Calculated properties

transition-state theory on optB88-vdW//r2SCAN+rVV10 (no better than guessing on published processes) run on clean W(110) vs. a-Si3N4 bearing 4.3 NH2/nm² and 4.3 NH/nm², initial uptake of tetrakis(dimethylamido)hafnium after the inhibitor 1,3-diisopropylimidazol-2-ylidene (100 Pa; a full layer wherever it stays), 10 Pa precursor partial pressure (remark: r2SCAN+rVV10 missed its lab check on sticking probabilities; first steps on ideal surfaces, not a film's selectivity; one patch of a glass that a learned potential made; the slab has a lower form; this approach missed its lab check on selectivity; uptake on W(110) may be too high) finished: decadic logarithm of the uptake rate ratio r(W(110))/r(Si3N4) at 150 °C = -3.0, decadic logarithm of the uptake rate ratio r(W(110))/r(Si3N4) at 250 °C = -2.8, decadic logarithm of the uptake rate ratio r(W(110))/r(Si3N4) at 350 °C = -2.4